Computed values

crystal  space group  case  functional  result  measured
NbRu2Pt  P4/mmm  +3.38% shear strain between [100] and [001]  DFT (r2SCAN)  lowest q = 0 optical phonon frequency ν_opt (minus sign if imaginary) 114.3 1/cm  -
orthorhombic Mg₂GeZnO₄  Pmm2  -  rVV10  lowest q = 0 optical phonon frequency ν_opt (minus sign if imaginary) -212.8 1/cm  -
ZnHgS2  Pmn21  +1.5% biaxial strain in the (001) plane  hybrid DFT (HSE06)  lowest q = 0 optical phonon frequency ν_opt (minus sign if imaginary) 22.46 1/cm  -
CrB-type YSi  Cmcm  -3% uniaxial strain along [010]  optPBE-vdW  lowest q = 0 optical phonon frequency ν_opt (minus sign if imaginary) 148.9 1/cm  -
tetragonal RhPt₂Sn  P4/mmm  -  optB88-vdW  lowest q = 0 optical phonon frequency ν_opt (minus sign if imaginary) 94.53 1/cm  -
zinc-blende Si₀.₅Ge₀.₅  -  +0.75% uniaxial strain along [110]  DFT (r2SCAN)  lowest q = 0 optical phonon frequency ν_opt (minus sign if imaginary) 411.3 1/cm  -
cubic antiperovskite Sr₃SnO  -  -  hybrid DFT (HSE06)  lowest q = 0 optical phonon frequency ν_opt (minus sign if imaginary) 80.47 1/cm  -
monoclinic SiO₂  P2₁  at 4 GPa  DFT (r2SCAN)  lowest q = 0 optical phonon frequency ν_opt (minus sign if imaginary) 57.62 1/cm; orientationally averaged electronic relative permittivity εr,∞ 2.320; long-wavelength refractive index n∞ averaged over polarisation directions 1.523  SiO2 (amorphous) at ambient pressure: electronic permittivity 2.15 (high-frequency dielectric constant); SiO2 (quartz, P3121) at ambient pressure: refractive index 1.553 (at 589.3 nm, 293 K)